Computed values

Crystal & Case & Theory & Remark & Result \\
\hline
the aqueous cleavage of the Si-O bond of Si(CH3)2(CH2OC(O)(C(CH3)(=CH2)))-OCH3 by OH⁻ & 3 further explicit waters, etchant at 1 mol/L, associative path & ωB97M-V/SMD//B3LYP-D4 & this method missed its lab check & Gibbs free energy barrier at 25 °C (largest rise from the reactants or any preceding minimum) 51.5 kJ/mol; decadic logarithm of the Eyring–Polanyi rate per bond in s⁻¹ at 25 °C with etchant at 1 mol dm⁻³ 3.8; log_10 of the per-bond second-order Eyring rate constant (M⁻¹ s⁻¹) at 25 °C in the dilute limit 3.8 \\
aqueous cleavage of the Ge-O bond of GeH2(GeH3)-OH (a cluster model of germanium) by HF2⁻ & 3 further explicit waters, etchant at 1 mol/L, associative path & ωB97M-V/C-PCM//B3LYP-D4 & this method missed its lab check; rough, as its top isn't a saddle & Gibbs free energy barrier at 25 °C (largest rise from the reactants or any preceding minimum) 65.0 kJ/mol; decadic logarithm of the Eyring–Polanyi rate per bond in s⁻¹ at 25 °C with etchant at 1 mol dm⁻³ 1.4 \\
breaking of the Si-O bond of SiH3-OH with HF as the aqueous etchant & 3 further explicit waters, etchant at 1 mol/L, associative path & LC-ωPBE-D3(BJ)/SMD//B3LYP-D4 & this method missed its lab check & Gibbs free energy barrier at 25 °C (largest rise from the reactants or any preceding minimum) 53.0 kJ/mol; decadic logarithm of the Eyring–Polanyi rate per bond in s⁻¹ at 25 °C with etchant at 1 mol dm⁻³ 3.5 \\
Si-Si bond-breaking attack of HF2⁻(aq) on the Si(OH)3-SiH3 cluster model of silicon & 4 further explicit waters, etchant at 1 mol/L, an alternative to the lowest path found, associative path & ωB97M-V/SMD//B3LYP-D4 & this method missed its lab check & Gibbs free energy barrier at 25 °C (largest rise from the reactants or any preceding minimum) 53.8 kJ/mol \\